DFT results

diamond cubic Si (Fd-3m), Sb on a lattice site paired with Te on a lattice site, charge 0, spin 1/2, about C3v symmetry, nucleus: Si with 4 Si at 2.35 to 2.36 Å, 3.87 Å from the atom with the most spin, mean of 3 alike by PBEsol on HSE06 geometries (remark: the cell is far too small for this state) -> net spin on the atom (in its Voronoi cell) 0.011 electrons
4H-SiC, C-site S, 4H polytype, charge +1, spin 1/2, on the hexagonal site of C, about Cs symmetry, nucleus: Si with 4 C at 1.88 to 1.89 Å, 2.71 Å from the atom with the most spin, mean of 2 alike by HSE -> net spin on the atom (in its Voronoi cell) 0.054 electrons, net s spin on the atom (in its PAW sphere) 0.002 electrons, net p spin on the atom (in its PAW sphere) 0.004 electrons, net d spin on the atom (in its PAW sphere) 0.011 electrons
HfO2 (Pca21), Y on Hf's site next to Y on Hf's site, charge -1, spin 1/2, about C1 symmetry, nucleus: Hf with 7 O at 2.03 to 2.28 Å, 4.51 Å from the atom with the most spin by DD-PBE0 on HSE06 geometries (remark: this charge is never the stable one; the electron may be partly the host's own) -> net spin on the atom (in its Voronoi cell) 0.002 electrons
HfZrO4 (Pc), F on O's site next to Y on Hf's site, polar orthorhombic phase, Hf and Zr in alternate (001) planes, charge +1, spin 1/2, on the O site with 2 Hf and 1 Zr at a mean 2.11 Å, about C1 symmetry, nucleus: F with 1 Y at 2.20 Å, 1 Zr at 2.21 Å, 1 Hf at 2.23 Å and 1 O at 2.41 Å, part of the defect, 3.17 Å from the atom with the most spin by r²SCAN on HSE06 geometries (remark: a lower, rearranged state exists) -> net spin on the atom (in its Voronoi cell) -0.001 electrons
diamond-cubic Ge, vanadium interstitial, at the measured lattice, charge +1, spin 2, about Td symmetry, nucleus: Ge with 4 Ge at 2.43 to 2.45 Å, 5.01 Å from the atom with the most spin, mean of 4 alike by r²SCAN on HSE06 geometries (remark: a mean over unlike nuclei or directions) -> net spin on the atom (in its Voronoi cell) 0.007 electrons
C-type Y2O3, O-site N paired with O-site N, charge -1, spin 1/2, about C2 symmetry, nucleus: Y with 1 N at 2.29 Å and 5 O at 2.29 to 2.34 Å, 2.29 Å from the atom with the most spin, mean of 2 alike by r²SCAN on HSE06 geometries (remark: this charge is never the stable one) -> net spin on the atom (in its Voronoi cell) -0.002 electrons